Task: estimate the r2SCAN result for Sr14Sn3As12 (space group R3, #146).
Answer: powder d_eff 57.4 pm/V, largest second-harmonic generation d coefficient for all-parallel polarisations 80.4 pm/V and Miller's ratio 0.095 pm/V

Q: What does r2SCAN give for Zn4OS3 (space group P-43m, #215)?
A: The powder d_eff is 0.78 pm/V, the largest second-harmonic generation d coefficient for all-parallel polarisations is 1.07 pm/V, the optical index n is 2.32 and the Miller's ratio is 0.009 pm/V.

Task: estimate the r2SCAN result for SrCaZnAs2 (space group Cmc21, #36).
Answer: powder d_eff 8.42 pm/V, largest second-harmonic generation d coefficient for all-parallel polarisations 15.5 pm/V and Miller's ratio 0.016 pm/V

Task: estimate the r2SCAN result for TlClO3 (space group R3m).
Answer: powder d_eff 2.22 pm/V, largest second-harmonic generation d coefficient for all-parallel polarisations 3.16 pm/V and Miller's ratio 0.202 pm/V

Task: estimate the r2SCAN result for Al8SiO14 (space group Pmc21, #26).
Answer: powder d_eff 0.14 pm/V, largest second-harmonic generation d coefficient for all-parallel polarisations 0.17 pm/V and Miller's ratio 0.033 pm/V

Q: What does r2SCAN give for Cs3(NH3)4F3 (space group I-43d, #220)?
A: The powder d_eff is 0.31 pm/V, the largest second-harmonic generation d coefficient for all-parallel polarisations is 0.42 pm/V, the optical index n is 1.528 and the Miller's ratio is 0.129 pm/V.

Task: estimate the r2SCAN result for MoTe2 (molybdenum ditelluride) (space group P-6m2, #187).
Answer: powder d_eff 12.8 pm/V, largest second-harmonic generation d coefficient for all-parallel polarisations 18.5 pm/V and Miller's ratio 0.007 pm/V

Task: estimate the r2SCAN result for BaHgSnS4 (space group Ama2, #40).
Answer: powder d_eff 8.32 pm/V, largest second-harmonic generation d coefficient for all-parallel polarisations 12.1 pm/V and Miller's ratio 0.100 pm/V